Computed values

Q: What does r²SCAN give for Co8Si3Ge (space group Pm) (+1.5% biaxial strain in the (001) plane)?
A: The density of states N(E) averaged over approximately EF ± 0.4 eV is 0.665 states/eV per atom, the spin polarisation near the Fermi level is -40.28 % and the largest on-site spin moment is 1.189 μB.

Task: estimate the optB88-vdW result for W4Hf3Si5 (space group #8) ((001) biaxial strain, ε = +1.5%).
Answer: density of states N(E) averaged over approximately EF ± 0.4 eV 0.518 states/eV per atom, energy difference ΔE with respect to the unstrained lattice 5.795 meV/atom and mean in-plane normal stress in the tension-positive convention 3.619 GPa

Task: estimate the r²SCAN result for ZrTiV2O8 (space group C222) (-1.5% uniaxial strain along [100]).
Answer: density of states N(E) averaged over approximately EF ± 0.4 eV 0.401 states/eV per atom, spin polarisation near the Fermi level 99.50 % and largest on-site spin moment 1.046 μB

Task: estimate the LDA result for CrHf4NbN6 (space group P-3m1) (+2.4% uniaxial strain along [0001]).
Answer: density of states N(E) averaged over approximately EF ± 0.4 eV 0.332 states/eV per atom, spin polarisation near the Fermi level -3.88 % and largest on-site spin moment 1.829 μB

Q: What does r²SCAN give for AgSbOSe (space group #156)?
A: The density of states N(E) averaged over approximately EF ± 0.4 eV is 0.308 states/eV per atom.

Q: What does r2SCAN+rVV10 give for MoReS2Te2 (space group #6) (at a pressure of 8 GPa) (remark: doubtful: the average over energy may be far from the value at the Fermi level itself, and can even change the other way)?
A: The density of states N(E) averaged over approximately EF ± 0.4 eV is 0.214 states/eV per atom.

Task: estimate the LDA result for CuNi4GaSe8 (space group #216) ((110) biaxial strain, ε = +1.5%).
Answer: density of states N(E) averaged over approximately EF ± 0.4 eV 0.590 states/eV per atom

Q: What does PBEsol give for PdNi3Si8 (space group #65)?
A: The density of states N(E) averaged over approximately EF ± 0.4 eV is 0.298 states/eV per atom.